{"formula": "trigonal Hf2O9Pb3Ti", "sg": "P3m1", "case": "neutral titanium-on-lead antisite defect (site 1 of 3), cell size N_atoms = 30", "xc": "PBEsol+SOC", "net spin moment of the cell [μB]": 1.991, "largest spin moment on one atom [μB]": 1.295, "largest orbital moment on one atom, in size [μB]": 0.031}
{"formula": "rhombohedral SbSc2Te", "sg": "R-3m", "case": "(11-20) slab, 4.1 Å thick film", "xc": "r2SCAN meta-GGA", "calculated band gap [eV]": 0.00}
{"formula": "hexagonal pentatitanium trisilicide", "case": "silicon-site carbon, on 1 of 12 sublattice sites", "xc": "HSE06 hybrid DFT", "density of states within about 0.4 eV of the Fermi level [states/eV per atom]": 0.426}
{"formula": "A-type Y2O3", "sg": "P-3m1", "case": "W substituting for Y, 1 in 18", "xc": "r²SCAN+rVV10", "substitution energy [eV]": 7.33}
{"formula": "HfAgCuIn", "sg": "F-43m", "case": "(110) surface, 6.9 Å film", "xc": "DFT (PBEsol)", "work function [eV]": 4.56}
{"formula": "CdI2-type SiS2", "sg": "P-3m1", "case": "Au substituting for Si, 1 in 9", "xc": "DFT-LDA", "substitution energy [eV]": 2.55}
{"formula": "tetragonal LiN2U", "sg": "I41/amd", "case": "(001) slab, 8.3 Å thick film", "xc": "PBEsol+D3(BJ)", "work function [eV]": 1.97}
{"formula": "orthorhombic Al2Ga2PSb3", "sg": "Pmm2", "xc": "HSE06 hybrid DFT", "energy of formation [eV per atom]": -0.31}
{"formula": "rhombohedral CrCu2S8Ti3", "sg": "R-3m", "case": "sulfur-site tellurium (next to 1 Cu and 3 Ti), on 1 of 16 sublattice sites", "xc": "SOGGA11", "remark": "not the ground state; doubtful: it includes the strain energy of another functional's geometry", "substitution energy [eV]": 1.04}
{"formula": "monoclinic FeNb2S6", "sg": "C2/m", "xc": "rVV10", "density of states within about 0.4 eV of the Fermi level [states/eV per atom]": 0.389, "spin polarisation near the Fermi level [%]": -53.71, "largest spin moment on one atom [μB]": 2.171}
{"formula": "Ba2ZnSi3", "sg": "Fmmm", "case": "neutral Ba vacancy (next to 8 Si and 4 Zn), 24-atom cell", "xc": "r²SCAN+SOC", "density of states within about 0.4 eV of the Fermi level [states/eV per atom]": 0.299}
{"formula": "tetragonal Ge2Ru2Sr", "sg": "I4/mmm", "case": "germanium-site arsenic, on 1 of 10 sublattice sites", "xc": "vdW-DF3-opt2", "substitution energy [eV]": -0.50}